non-crystalline InGaZnO4, Ga atom (bonded to 4 O at 1.83 to 1.93 Å) (the lower in coupling of 2 such), sample 3, generated by quenching, no defect introduced by HSE06 on r2SCAN geometries (remark: such values missed their lab check; a learned potential made the glass) -> quadrupole interaction constant C_Q of the ⁷¹Ga nucleus 11.2 MHz
wurtzite AlN (P63mc), interstitial Co by DD-RSH-CAM (remark: a lower state may be missing; this method missed its lab check on levels) -> emission bandwidth at room temperature for electron capture by a center of charge +2 0.65 eV
bare tungsten(110), reaction Mo(CO)6 → Mo(CO)5* + CO* at a full inhibitor layer of 3-hexyne (bound by hexyne → C6H9* + ½ H2; 3.4 per nm²), in-plane cell area 1.48 nm², pressure of the gas 10 Pa by transition-state theory on rev-vdW-DF2//r2SCAN+rVV10 (remark: not checked against measurements; a structure isn't fully relaxed; from a constrained structure, not a true saddle; with estimated vibrations) -> Arrhenius activation energy referenced to the adsorbed state at 250 °C 2.34 eV, log10(k/s⁻¹) from the adsorbed state at 250 °C -12.6, log10 of the forward turnover frequency in s⁻¹ at 250 °C, neglecting the reverse reaction -22.5
the aqueous cleavage of the W-O bond of WO2(OH)-OWO2OH (a cluster model of WO3) by acid hydrolysis with H3O⁺, 3 further explicit waters, etchant at 1 mol/L, hydrolysis by B3LYP-D4/C-PCM (remark: this method missed its lab check; probably too high, as the hydronium must stay beside the bond; the metal has fewer neighbors than in many solids, so may react far more easily than its film; the metal may hold too few waters; ωB97M-V's barriers on metals are below measured ones; forms with a further bridge, which can be much lower, were left out) -> Gibbs free energy at 25 °C of the upper point relative to the lower point (points taken from the ωB97M-V barrier) 48.9 kJ/mol
amorphous SiO2 with 4.1 OH per 100 Å² of surface, reaction [C11H19O2]* + HfCl4 → Cl* + [C11H19O2]HfCl3 at a full inhibitor layer of 2,2,6,6-tetramethyl-3,5-heptanedione (enol) (bound by Hthd + OH* → C11H19O2* + H2O; 1.4 per nm²), in-plane cell area 1.45 nm², pressure of the gas 10 Pa by transition-state theory on ωB97M-V//r2SCAN+rVV10 (remark: not checked against measurements; an unconfirmed saddle; one patch of a glass that a learned potential made; the reference layer relaxed to a lower form; the slab has a lower form; with estimated vibrations) -> log10(k/s⁻¹) from the adsorbed state at 250 °C -9.2
gas-phase DEA reaction NiOBr + e⁻ → NiBr + O⁻ by ωB97M-V//ωB97X-D3(BJ) (remark: not checked against measurements; unsure, as CCSD(T) disagrees) -> thermochemical threshold E_th(0 K) 1.66 eV
hfac* + CH3CH2OH* → Hhfac* + CH3CH2O* on Cu(111), Hhfac: hexafluoroacetylacetone (enol), hfac: hexafluoroacetylacetonate by r2SCAN+rVV10//rev-vdW-DF2 (remark: the same calculation in rev-vdW-DF2 missed its lab check; a lower minimum lies just before the saddle) -> energy barrier measured from the isolated adsorbed reactants 0.26 eV
hafnium monosilicide (HfSi) (Pnma, orthorhombic), Hf_{i} center, displacing one Si atom from its lattice site by PBEsol + dilute-defect thermodynamics (remark: not checked against measurements) -> effective E_f of the defect in stoichiometric material at low T 7.86 eV